First-principles data

Compound	Space group	Method	Plasma energy ħω_p [eV]	RMS Fermi velocity [×10⁵ m/s]	ρλ [×10⁻¹⁶ Ω m²]	Lowest free-carrier plasma energy [eV]	Largest principal plasma frequency [eV]	Electrical resistivity times electron mean free path (ρ·λ) for transport along the best axis [×10⁻¹⁶ Ω m²]
C2 La1 Ni1	#38	r2SCAN	3.16	3.22	16.7	2.59	3.76	12.0